Calculated properties

Q: What does r²SCAN+rVV10 give for Zr2VCN2 (P3m1)?
A: The calculated band gap is 0.00 eV.